Computed values

1. Rh (rhodium) in Fm-3m, adsorbed Cl* on the (111) facet, Cl adsorbed at the close-packed B step (triangular microfacet) of unreconstructed stepped (332) with 12.3 Å wide terraces, coordinated to 1 edge Rh, one adsorbate every 8.0 Å along the step: PBEsol (remark: not checked against measurements; on a coarse k-mesh; may be a saddle) relative energy ΔE with respect to the preferred site at the step 0.53 eV
2. Co (cobalt) in Fm-3m, adsorbed N* on the (111) facet, unreconstructed vicinal (332), close-packed B-type steps (triangular microfacet), terrace width 11.3 Å, one N per 7.3 Å of step length, N in an fcc site at the step, bound to 2 step-edge and 1 terrace Co: PBEsol (remark: not checked against measurements; on a coarse k-mesh; may be a saddle) relative energy ΔE with respect to the preferred site at the step 0.20 eV